When In2Ga2S3Se [Pm] is calculated with HSE06@PBE, the calculated minimum vertical band gap is 2.361 eV. When Al3NO3 [R-3m] (+2% uniaxial strain along [0001], other dimensions held) is calculated with DFT (PBEsol), the static relative permittivity is 10.9. We ran DFT (PBEsol) on Pb2SnTiO6 [P4/mmm] (remark: doubtful: it includes the strain energy of another functional's geometry) and found that its heat of formation is -1.87 eV per atom. When half-Heusler LuNiSb (+3.6% biaxial strain in the (111) plane) is calculated with DFT (PBEsol), the strain energy Es is 30.19 meV per atom and the average in-plane stress (tensile positive) is 6.515 GPa. When 2H-tungsten diselenide [P63/mmc] (-1.6% uniaxial strain along [1-100]) is calculated with PBE+D3(BJ), the min. optical phonon freq. at Γ (imag. as negative) is 26.71 1/cm. We ran AM05 on In4ScAlAs5N [P3m1] (remark: doubtful: it includes the strain energy of another functional's geometry) and found that its heat of formation is -0.23 eV per atom. We ran DFT (LDA) on TiF [P42/mmc] (at 10 GPa) and found that its calculated energy band gap is 0.00 eV. When Al3InN4 [Pm-3m] is calculated with HSEsol, the calculated minimum vertical band gap is 4.520 eV.